Relaxed structures from a DFT study of the reaction CH3CH(CH3)OH* → CH3CH(CH2)OH* + H* on Ir(111) precovered with 7.8 CO per nm²

They can include metastable forms and reference structures, such as a clean host or a free molecule. Learned potentials proposed many of the starting structures, and made any amorphous part.

A slab (C8Ir96O8), relaxed in rev-vdW-DF2 with the first 64 atoms held:
112
Lattice="10.9144 0 0 -5.4572 9.4522 0 0 0 30" pbc="T T F"
Ir 1.364 0.788 6
Ir 4.093 0.788 6
Ir 6.822 0.788 6
Ir 9.55 0.788 6
Ir 0 3.151 6
Ir 2.729 3.151 6
Ir 5.457 3.151 6
Ir 8.186 3.151 6
Ir -1.364 5.514 6
Ir 1.364 5.514 6
Ir 4.093 5.514 6
Ir 6.822 5.514 6
Ir -2.729 7.877 6
Ir 0 7.877 6
Ir 2.729 7.877 6
Ir 5.457 7.877 6
Ir 0 0 8.228
Ir 2.729 0 8.228
Ir 5.457 0 8.228
Ir 8.186 0 8.228
Ir -1.364 2.363 8.228
Ir 1.364 2.363 8.228
Ir 4.093 2.363 8.228
Ir 6.822 2.363 8.228
Ir -2.729 4.726 8.228
Ir 0 4.726 8.228
Ir 2.729 4.726 8.228
Ir 5.457 4.726 8.228
Ir -4.093 7.089 8.228
Ir -1.364 7.089 8.228
Ir 1.364 7.089 8.228
Ir 4.093 7.089 8.228
Ir 0 1.575 10.456
Ir 2.729 1.575 10.456
Ir 5.457 1.575 10.456
Ir 8.186 1.575 10.456
Ir -1.364 3.938 10.456
Ir 1.364 3.938 10.456
Ir 4.093 3.938 10.456
Ir 6.822 3.938 10.456
Ir -2.729 6.301 10.456
Ir 0 6.301 10.456
Ir 2.729 6.301 10.456
Ir 5.457 6.301 10.456
Ir -4.093 8.665 10.456
Ir -1.364 8.665 10.456
Ir 1.364 8.665 10.456
Ir 4.093 8.665 10.456
Ir 1.364 0.788 12.684
Ir 4.093 0.788 12.684
Ir 6.822 0.788 12.684
Ir 9.55 0.788 12.684
Ir 0 3.151 12.684
Ir 2.729 3.151 12.684
Ir 5.457 3.151 12.684
Ir 8.186 3.151 12.684
Ir -1.364 5.514 12.684
Ir 1.364 5.514 12.684
Ir 4.093 5.514 12.684
Ir 6.822 5.514 12.684
Ir -2.729 7.877 12.684
Ir 0 7.877 12.684
Ir 2.729 7.877 12.684
Ir 5.457 7.877 12.684
Ir 2.715 0.001 14.886
Ir 5.465 0.008 14.886
Ir 1.372 2.35 14.891
Ir 9.551 2.345 14.886
Ir 4.113 2.365 14.913
Ir 6.813 2.365 14.913
Ir 0.012 4.715 14.869
Ir 2.755 4.732 14.907
Ir 8.161 4.718 14.89
Ir -1.377 7.087 14.877
Ir 1.39 7.089 14.88
Ir 6.798 7.091 14.914
Ir 2.745 9.449 14.886
Ir 5.454 4.715 14.961
Ir 4.1 7.082 14.957
Ir -5.451 9.444 14.958
Ir 2.74 1.563 17.036
Ir 8.201 1.57 17.041
Ir 1.344 3.949 17.027
Ir -1.333 3.963 17.032
Ir -2.674 6.293 17.044
Ir -0.022 6.296 17.037
Ir -1.336 8.631 17.036
Ir 1.352 8.65 17.03
Ir 5.485 6.295 17.241
Ir 5.471 1.51 17.282
Ir 0.016 1.634 17.303
Ir 4.065 3.898 17.278
Ir 6.892 3.92 17.289
Ir 2.663 6.302 17.294
Ir -4.018 8.669 17.293
Ir 4.066 8.696 17.275
C 5.533 1.16 19.099
C 0.082 1.975 19.12
C 3.86 3.691 19.104
C 7.212 3.809 19.107
C 2.304 6.289 19.108
C 5.504 6.282 19.093
C -3.705 8.752 19.113
C 3.884 8.881 19.108
O 5.582 0.92 20.229
O 3.731 3.546 20.244
O 7.42 3.725 20.242
O 2.064 6.287 20.239
O 5.499 6.27 20.248
O -3.501 8.828 20.249
O 0.135 2.2 20.252
O 3.771 9.009 20.251
